With r2SCAN+rVV10, we obtain for ZrO₂:(Y,Nb) in the polar Pca2₁ phase, on 12.5% and 12.5% of cation sites respectively (stress-free, Zr₂₄Y₄Nb₄O₆₄ SQS supercell, one configuration) (remark: not checked against measurements) a one third of the trace of the optical dielectric tensor of 5.12.

Calculations on tetragonal (P42/nmc) HfO2 with La on 6.25% of the cation sites and compensating vacancies on 1.56% of the O sites (clamped to the polar phase's (001) plane at -2% biaxial strain, in its own lowest orientation, one quasi-random Hf30La2O63 cell) with r2SCAN+rVV10 (remark: not checked against measurements; the tetragonal cell is distorted, and is tetragonal only on average) yield a one third of the trace of the optical dielectric tensor of 4.71.

Calculations on P21/c Hf₀.₅Zr₀.₅O₂ with 3.12% of the cations replaced by Ge and 3.12% by Ti (stress-free, Hf₁₅Zr₁₅GeTiO₆₄ SQS supercell, one configuration) with PBEsol (remark: not checked against measurements) yield a one third of the trace of the optical dielectric tensor of 5.18.

Calculations on t-phase Hf₀.₅Zr₀.₅O₂ (space group P42/nmc) (coherent with the (111) plane of the polar phase at +1% biaxial strain, in its own most stable orientation, one SQS supercell (Hf₁₆Zr₁₆O₆₄)) with r²SCAN (remark: not checked against measurements) yield a one third of the trace of the optical dielectric tensor of 4.89.